CoZnSnO4 (Imma), neutral Sn-on-Co antisite, 28-atom cell, from the pure elements by r2SCAN meta-GGA -> formation energy 1.79 eV
Mo4 S7 Te1 (Cm), neutral tellurium antisite on the sulfur site (Te$_\text{S}$) (site 5 of 7), 24-atom cell, from the pure elements by rVV10 -> formation energy 1.24 eV
AlB3P3As (Pm), neutral B vacancy (next to 4 P), 32-atom cell, from the pure elements by DFT (PBEsol) -> formation energy 1.94 eV
PdNiIn2 (Fm-3m), neutral Ni-on-Pd antisite, 32-atom cell, from the pure elements by MACE-MPA-0 (machine-learned potential) -> formation energy 0.77 eV
Ge1 Ni3 Si2 (P2$_1$/m), neutral germanium antisite on the nickel site (Ge$_\text{Ni}$) (next to 1 Ge, 4 Ni and 5 Si), 24-atom cell, from the pure elements by DFT (PBEsol) -> formation energy 3.60 eV
Al1 Ca3 Na3 Sb4 (P6$_3$mc), neutral hydrogen at an interstitial site (H$_\text{i}$), 44-atom cell, from the pure elements by SOGGA (remark: doubtful) -> formation energy 0.94 eV
Ag1 Pd1 Sc1 (Cmcm), neutral silver vacancy (V$_\text{Ag}$), 36-atom cell, from the pure elements by r2SCAN+SOC (remark: doubtful: it includes the strain energy of another functional's geometry) -> formation energy 0.87 eV
Cd5 Mg1 S2 Se4 (R3), neutral sulfur vacancy (V$_\text{S}$) (next to 4 Cd), 24-atom cell, from the pure elements by SevenNet-l3i5 (machine-learned potential) -> formation energy 2.83 eV